formula  space group  case  theory  remark  result
GeSn$_{2}$S$_{2}$Se$_{4}$  #156  -  r2SCAN+rVV10  doubtful: two programs disagree under rVV10  unit-cell edge length c 18.36 Å
Ag$_{6}$AsPS$_{8}$  #6  -  hybrid DFT (HSE06)  -  d$_{min}$(S–first shell) 2.048 Å; distance from sulfur to the furthest atom in its first coordination sphere 2.596 Å
Ca$_{2}$PdH$_{4}$  #139  -  LMBJ  -  directional harmonic mean hole mass ⟨1/m$_{h}$*⟩⁻¹ 0.997 mₑ
InGaSTe$_{2}$  #9  under biaxial strain of -1% in the (001) plane  DFT-LDA  -  cell volume per atom 29 A^3/atom
AcZn2PN4  I-42m  -  DFT (r2SCAN)  -  average electron effective mass 0.27 mₑ
HfReSe$_{2}$Te$_{2}$  #187  -  rVV10  without LO-TO splitting  ω$_{max}$(Γ) 235 cm^-1
SnHg2TeSSe  No. 4  at 1 GPa  hybrid DFT (HSE06)  -  calculated bandgap 0.6 eV
CaPt$_{3}$B  #99  -  RPA@r2SCAN  -  ΔH$_{f}$ -0.7 eV per atom
magnesium cyanamide  #166  -  DFT (r2SCAN)  without LO-TO splitting  ω$_{max}$(Γ) 2176 cm^-1
Sr$_{4}$Se$_{3}$S  #221  -  DFT (r2SCAN)  -  directional harmonic mean hole mass ⟨1/m$_{h}$*⟩⁻¹ 0.481 mₑ; highest zone-center phonon frequency of the computed cell 169.5 cm^-1; mixing energy relative to SrS and SrSe in the Fm-3m structure 10.18 meV/atom
Li2HfCl6  P-31m  on the lattice of Li2HfBr6  HSE06+BSE  -  E$_{b}$ (lowest direct exciton) 2.375 eV; first bright exciton energy E$_{X}$ 3.569 eV; n$_{BSE}$(589 nm) 1.810
AgZnCl3  Cmc21  -  vdW-DF2  -  minimum optical phonon frequency ω$_{min}$ at the Γ point (imaginary modes negative) 20.18 cm^-1
Cs$_{2}$ZrBr$_{5}$I  #107  under biaxial strain of +0.8% in the (100) plane  DD-RSH-CAM  -  calculated bandgap 4.8 eV
BaHfSb$_{2}$O$_{8}$  #164  -  SevenNet-0 (machine-learned potential)  without LO-TO splitting  ω$_{max}$(Γ) 882 cm^-1
HfAuAl  #216  +1% (001) biaxial strain, out-of-plane dimension fixed  DD-r2SCANH  -  calculated lowest direct band-gap energy E$_{dir}$ 1.130 eV
TiPt2S5Se  P3m1  -  r2SCAN+D3(BJ)  -  lattice parameter a 3.525 Å; unit-cell edge length c 16.24 Å; mass density 6.434 g cm⁻³; mean nearest-neighbour distance 2.411 Å